Ag2CdGeSeTe3 in Cm, -1% uniaxial strain along [100] by r²SCAN => distance from selenium to the furthest atom in its first coordination sphere 2.721 angstrom, average transverse strain 0.346 %
orthorhombic PbCd3Se3Te in Pmm2, No. 25, (010)-plane biaxial strain: +3% by r²SCAN => distance from selenium to the furthest atom in its first coordination sphere 2.987 angstrom, (010) out-of-plane strain -3.466 %
monoclinic Mo2SeTe3 in Pm, No. 6, -3% uniaxial strain parallel to [100] by r2SCAN+D3(BJ) => distance from selenium to the furthest atom in its first coordination sphere 2.517 angstrom, average transverse strain 1.238 %
orthorhombic CdZn2Se3 in Imm2, No. 44, at 2 gigapascals by r²SCAN => distance from selenium to the furthest atom in its first coordination sphere 2.624 angstrom, relative volume change -3.051 %
monoclinic Ge3S5Se in Cm, No. 8, (001)-plane biaxial strain: +2% by r2SCAN+rVV10 => distance from selenium to the furthest atom in its first coordination sphere 2.532 angstrom, (001) out-of-plane strain -1.394 %
monoclinic ZnCdSSe in Cm, No. 8, at 0.5 gigapascals by r²SCAN => distance from selenium to the furthest atom in its first coordination sphere 2.651 angstrom, relative volume change -0.775 %
monoclinic Ca6Se3O2 in C2/m, No. 12, (001)-plane biaxial strain: +0.5% by r²SCAN => distance from selenium to the furthest atom in its first coordination sphere 2.924 angstrom, (001) out-of-plane strain -0.273 %
triclinic BeInAlTeSe3 in P1, No. 1, at 1.5 gigapascals by r²SCAN => distance from selenium to the furthest atom in its first coordination sphere 2.606 angstrom, relative volume change -3.197 %
monoclinic BiSbSTeSe in Cm, No. 8, (100)-plane biaxial strain: +1% by r2SCAN+D3(BJ) => distance from selenium to the furthest atom in its first coordination sphere 3.178 angstrom, (100) out-of-plane strain -1.038 %
monoclinic Cu2CdGeSe3Te in Cm, No. 8, -1% uniaxial strain parallel to [010] by r²SCAN => distance from selenium to the furthest atom in its first coordination sphere 2.673 angstrom, average transverse strain 0.330 %
orthorhombic Pb5Se3Te2 in Immm, No. 71, at 2 gigapascals by r²SCAN => distance from selenium to the furthest atom in its first coordination sphere 3.141 angstrom, relative volume change -3.859 %
monoclinic MgCu2SiSeTe3 in Cm, No. 8, (001)-plane biaxial strain: +0.75% by HSE => distance from selenium to the furthest atom in its first coordination sphere 2.631 angstrom, (001) out-of-plane strain -0.937 %
monoclinic Hg2Te2Se3S in Cm, No. 8, (001)-plane biaxial strain: +0.75% by r2SCAN+D3(BJ) => distance from selenium to the furthest atom in its first coordination sphere 2.817 angstrom, (001) out-of-plane strain -0.376 %
orthorhombic Mg2Cd3S4Se in Imm2, No. 44, (001)-plane biaxial strain: +0.75% by r²SCAN => distance from selenium to the furthest atom in its first coordination sphere 2.637 angstrom, (001) out-of-plane strain -1.144 %
orthorhombic Fr4Au4Se3S in Imm2, No. 44 by r²SCAN => distance from selenium to the furthest atom in its first coordination sphere 2.439 angstrom
monoclinic Al2SSe2 in Cc, No. 9, (010)-plane biaxial strain: -1% by r²SCAN => distance from selenium to the furthest atom in its first coordination sphere 2.435 angstrom, (010) out-of-plane strain 0.577 %